HSE06 predicts that a Si atom occupying a C lattice site (next to 3 Ti and 3 Zr) in zirconium titanium vanadium carbide Zr2Ti2VC5 [R-3m] (1 of 20 replaced) has a substitution energy of 3.20 eV.